RPBE run on Zn segregated at the fcc Rh Σ5 (210)[001] symmetric tilt GB, with 1.24 solute atoms per square nanometre (remark: the same calculation in r2SCAN missed its lab check) finished: segregation energy at the most favorable segregation site, referenced to the lowest-energy bulk Rh site (negative means segregation is favorable) = -0.24 eV